When CuZn2AlTe4 in I-42m is calculated with EV93, the mean electron mass is 0.14 m_e.